Simulation summary

Compound; Symmetry; Case; Theory; Remark; Result
fluorinated (-111) facet of m-ZrO2 carrying 18.0 F per square nanometre; -; "reaction Zr* + F* + H(Me2amd)(g) → Zr(Me2amd)* + HF(g) (Me2amd = N,N'-dimethylacetamidinate) at a top Zr atom (originally bonded to 6 F; already out on the surface, 6.4 Å from its lattice site), restructured surface, 1.33 nm² supercell"; HSE06-D3(BJ)//r²SCAN+rVV10; "not checked against measurements; includes a rearrangement of the surface; the surface has many rebuilt forms, and lower ones may exist; the surface is metastable, as it has a lower form"; ligand uptake energy (negative = exothermic) -0.34 eV
O interstitial in amorphous Ga-Zn-O (Ga:Zn = 2:1); -; at a site where it rests at charge 0 as a peroxide ion, with O bonded to Ga at 1.96 Å, Zn at 2.02 Å, and O bonded to Zn at 1.98 Å, Ga at 1.98 Å, Fermi level at the conduction band minimum, against ½O2; DFT-HSE06; "a learned potential made the glass; not checked against measurements, and a related check on crystals missed; a single hole may be bound too weakly; one site in one model; includes a lasting rearrangement of the glass"; formation energy at charge -1 -0.02 eV
amorphous InGaZnO4 with 6.9 OH per nm²; -; "band of the symmetric Si-O stretch of O bonded to C and Si (mixed with the O-C stretch of CH2 bonded to C and O; Ga-O stretch of O bonded to Ga and Si; one mode per cell) at the reacting site after the step O-H* + Si(OEt)4 → O-Si(OEt)3* + EtOH, 1.2 nm² cell"; r²SCAN+rVV10; "such values missed their lab check in r2SCAN+rVV10; one small patch, and a learned potential made the glass; the product may have lower forms"; "harmonic vibrational wavenumber ν̃ 712 1/cm; harmonic frequency with H replaced by D 681 1/cm"
H-terminated Ge(100)-(2×1), one H per dimer atom, after substituting Cl for 6.3 H per nm²; -; removal of one surface atom as GeCl(g), lateral cell area of 1.28 nm²; r²SCAN+rVV10; "not checked against measurements; an upper bound"; lowest-energy removal cost among the sites examined, any ligands taken off the surface 4.74 eV
amorphous In-Ga-Zn oxide (In:Ga:Zn = 2:3:1); -; "Ga atom (neighbours O at 1.82, 1.85, 1.88 and 1.88 Å; nearest metal Ga at 3.06 Å; 2.41 Å from the defect) at interstitial H (charge +1; as a hydroxyl; nearest metals Ga at 2.4 Å, Ga at 2.6 Å, In at 2.7 Å, Ga at 2.8 Å and Ga at 3.0 Å)"; HSE06 ΔSCF on r²SCAN geometries; "not checked against measurements; a learned potential made the glass; without the cell's charged background, about 0.2 eV higher per unit of positive charge"; core-electron binding energy shift ΔCEBE of Ga 2p from the Ga mean in the defect-free film 0.38 eV
MgZn7Se8; F-43m, #216; antimony-on-zinc substitution (SbZn), ordered alloy, Wyckoff position 4b, coordinated by 4 Se at an average distance of 2.47 Å; G0W0 from r²SCAN + r²SCAN relaxation energies; "the host's gap may be too narrow; not converged with the cell's size; not checked against measurements"; "transition level ε(1+/2+) measured from the VBM 0.52 eV; transition level ε(0/1+) measured from the VBM 2.22 eV"
IrSi; Pnma, #62; V_Si–F complex; DFT-r2SCAN; not checked against measurements; "log10 of the vacancy concentration per host atom required to trap 50% of the F at 100 °C -30.6; log10 of the vacancy concentration per host atom required to trap 50% of the F at 400 °C -17.3; log10 of the vacancy concentration per host atom required to trap 50% of the F at 800 °C -11.1"
the aqueous cleavage of the Si-O bond of Si(CH2Cl)(CH3)2-OSiH3 (a cluster model of a silylated oxide or low-k film) by water; -; 3 further explicit waters, in pure water, associative path; ωB97M-V/SMD//B3LYP-D4; "this method missed its lab check; the change with temperature is unreliable"; "effective activation Gibbs energy at 80 °C (maximum rise above the lowest preceding minimum, reactants included) 144.5 kJ mol⁻¹; lg(k/s⁻¹) per bond from Eyring theory in pure H2O at 80 °C -8.5; effective activation Gibbs energy at 160 °C (maximum rise above the lowest preceding minimum, reactants included) 159.7 kJ mol⁻¹; lg(k/s⁻¹) per bond from Eyring theory in pure H2O at 160 °C -6.3"